First-principles data

crystal	symmetry	method	remark	heat of formation [eV/atom]	expt.
Ba2NbO6Sc	P4/mmm, #123	DFT (PBEsol)	-	-3.17	-
GeScSbSe4	I-4m2	DFT (PBEsol)	-	-0.68	-
MnTe2Zn	R3m, #160	PET-OMat-S (machine-learned potential)	not the ground state	-0.29	-
As3In6PSb2	P3m1, #156	PBE+D3	doubtful: it includes the strain energy of another functional's geometry	-0.17	-
K2PbPBr	Cmmm	DFT-LDA	-	-0.76	-
Pb4Nb2O9	P-3m1	RPBE	doubtful: it includes the strain energy of another functional's geometry	-1.67	-
MgAgZnSn	F-43m	PET-OMAD-S (machine-learned potential)	-	-0.03	-
Pt3IrGe2Si2	Pm	DFT (PBE)	-	-0.55	-
GeO2Pb	P4/nmm, #129	r2SCAN meta-GGA	doubtful: it includes the strain energy of another functional's geometry	-1.09	-
NdY2O4Cl	P4/mmm	DFT (PBE)	-	-3.21	-
EuHg2P4	Fddd	PBE+U	-	-0.15	-
CuNbS3	R3c, #161	DFT (PBEsol)	-	-0.62	-
gamma′-AlCu3	-	WC	doubtful: it includes the strain energy of another functional's geometry	-0.20	AlCu3 (phase not stated): formation enthalpy -16.8 kcal/mol (298 K)
N6NbTa5	P-62m, #189	SevenNet-l3i5 (machine-learned potential)	-	-1.19	-
NbS4Ti	R-3m, #166	DFT (PBE)	doubtful: it includes the strain energy of another functional's geometry	-0.77	-
Hf2Si4TiZr	Pm, #6	r2SCAN meta-GGA	doubtful: it includes the strain energy of another functional's geometry	-0.86	-
CoTe	P63/mmc	DFT-LDA	-	0.02	formation enthalpy -37.6 kJ/mol (NiAs type, 298 K)
AuCu3Sn4	P2/m, #10	LAK	doubtful: it includes the strain energy of another functional's geometry	0.13	-
BaO7Sn2Zr	Imma, #74	DFT (PBE)	-	-2.16	-
PdSnTh	F-43m, #216	DFT-LDA	-	-0.90	-
As2GeOSi	P21, #4	r2SCAN meta-GGA	-	-0.60	-
Ga2InN6Sc3	C2, #5	DFT (PBEsol)	-	-1.02	-
Fe3Mn	Pmm2, #25	PET-OMat-S (machine-learned potential)	-	0.03	-
AlIMgSe2	P2/m, #10	DFT (PBEsol)	-	-0.74	-